| Crystal | Space group | System | Theory | Remark | Result |
|---|---|---|---|---|---|
| Ir8Ag5Rh | Amm2, no. 38 | - | DFT (PBEsol) | - | volume 15.0 A^3/atom |
| CrPt4Cu3 | C2/m, no. 12 | Au on the Cu site (next to 4 Cr and 8 Pt), 1 in 12 | HSE12s | - | N(E) within ~0.4 eV of EF 0.324 states/eV per atom; net spin magnetisation per cell 14.45 μ_B; highest spin magnetic moment among all atomic sites 3.433 μ_B |
| SrWO4 | C2/c, no. 15 | Rh on the W site, 1 in 4 | DFT (PBEsol) | doubtful: it relaxed to a cell whose proportions differ from the given one's by over 8% | ΔE_sub 8.82 eV |
| Nb4WSe10 | Cm, no. 8 | neutral Se vacancy defect (site 3 of 10), 45-atom cell, from the pure elements | PET-OMAD-S (machine-learned potential) | doubtful: it includes the strain energy of another functional's geometry | formation enthalpy 3.58 eV |
| CrRh | P4/mmm, no. 123 | - | DFT (PBEsol) | - | volume 12.4 A^3/atom |
| Sr4RhAu | P4/mmm, no. 123 | - | DFT (PBEsol) | - | N(E) within ~0.4 eV of EF 0.423 states/eV per atom |
| Hf2CoCu3Al2 | P3m1 | Ni substituting for Cu (next to 3 Al, 3 Co, 1 Cu and 4 Hf), 1 in 12 | hybrid DFT (HSE06) | - | ΔE_sub -0.82 eV |
| K4ZnSb2 | R-3m, no. 166 | (10-10)-oriented surface, 8.6 Å film | DFT (LDA) | doubtful: it includes the strain energy of another functional's geometry | E_surf 0.33 J m⁻² |
| Zr4C3P | R-3m, no. 166 | (11-20)-oriented surface, 6.7 Å film | hybrid DFT (HSE06) | doubtful: it includes the strain energy of another functional's geometry | E_surf 2.77 J m⁻² |
| BiSe2Cl4 | P-1 | - | evGW0@PBEsol | - | calculated bandgap 2.64 eV |
| Al4PAs3 | P3m1, no. 156 | S on the As site (site 2 of 3), 1 in 12 | DFT (r2SCAN) | - | ΔE_sub 0.51 eV |
| epsilon-FeSi | P213 | Rh substituting for Fe, 1 in 32 | AM05 | doubtful: the moment doesn't fit the electron count, so bands are partly filled on this k-mesh | net spin magnetisation per cell 24.26 μ_B; highest spin magnetic moment among all atomic sites 1.170 μ_B |
| WCrO4 | Cmmm, no. 65 | (0 1 0)-oriented surface, 6.7 Å film | DFT (PBEsol) | not the ground state | net magnetic moment μ 0.61 μB/atom |
| Cu2ZnSiS4 | Pc | In substituting for Si, 1 in 4 | DFT (r2SCAN) | - | unit-cell edge length a 6.167 Å; b lattice parameter 6.428 Å; c-axis length 9.666 Å; average distance from the dopant site to its 4 nearest neighbors 2.442 Å; volumetric strain based on volume per atom 2.743 % |
| LaZnPO | P4/nmm | (100) surface, 6.0 Å film | BEEF-vdW | - | E_vac − E_CBM 3.23 eV |
| Sc3AsTe3 | P2_1/m, no. 11 | (0 1 0)-oriented surface, 3.9 Å film | DFT (PBEsol) | - | E_surf 0.71 J m⁻² |